crystal & symmetry & system & functional & remark & result \\
\hline
Ru3PtGeSi3 & - & thin film exposing the (110) face, thickness ≈ 11 Å & DFT-PBEsol & - & lattice constant a 4.229 Å; lattice constant b 11.70 Å; mean distance to the nearest neighbour 2.458 Å; height between the outermost atoms 9.134 Å \\
PdF4 (100) surface & #43 & 6.9 Å thin film & hybrid DFT (HSE06) & - & computed smallest direct gap 1.537 eV \\
KMnF3 & P21/m & (001) surface, 8.8 Å film & LDA+U & not the ground state & largest spin moment on one atom 4.657 μB \\
Ba2Sr4Bi3O2 (100) surface & #139 & 7.6 Å thin film & hybrid DFT (HSE06) & doubtful: it includes the strain energy of another functional's geometry & surface energy 0.6 J/m² \\
Ga8P2As3Sb3 & #6 & neutral vacancy on the gallium sublattice (V_Ga) (site 4 of 8), calculated in a cell of 32 atoms & hybrid DFT (HSE06) & - & computed widest gap near the Fermi level 0.454 eV; computed gap between filled and empty levels 0.000 eV \\
CsAlSe2 (001) surface & #15 & 11.1 Å thin film & DFT (r2SCAN) & - & ionization potential 5.4 eV \\
KVCl6 & #216 & tungsten substituting for vanadium (W_V), 1-in-4 replacement & DFT (r2SCAN) & doubtful & computed widest gap near the Fermi level 0.741 eV \\
Ta2NbSi2 & #127 & - & DFT (r2SCAN) & - & volume 16 Å³ per atom \\
La2Ru2Ga2C & C2/m & (100) surface, 12.9 Å film & hybrid DFT (HSE06) & - & work function 3.5 eV \\
Cs2AuCdO & #2 & neutral vacancy on the cadmium sublattice (V_Cd), 30-atom host supercell, chemical potentials taken from the elemental phases & hybrid DFT (HSE06) & doubtful: it includes the strain energy of another functional's geometry & formation energy 1.3 eV \\
Rb2Te5 & C2/m & (001) surface, 5.1 Å film & GW (G0W0 from r²SCAN) & - & computed band gap 2.1 eV \\
ZrPdIn2 (010) surface & #63 & 10.4 Å thin film & DFT-PBEsol & - & work function 4.0 eV \\
NaGeSbO5 & #15 & aluminum substituting for germanium (Al_Ge), 1-in-6 replacement & TASK & - & net spin moment of the cell 1.003 μB; largest spin moment on one atom 0.139 μB \\
Zr6CO & #155 & - & DFT (r2SCAN) & - & density of states within about 0.4 eV of the Fermi level 0.714 states/eV per atom \\
SrMn2F6 & #162 & - & hybrid DFT (HSE06) & - & formation energy -3.3 eV per atom \\
La2O3 & #148 & yttrium substituting for lanthanum (Y_La) (site 2 of 3), 1-in-12 replacement & DFT (r2SCAN) & - & substitution energy -0.4 eV \\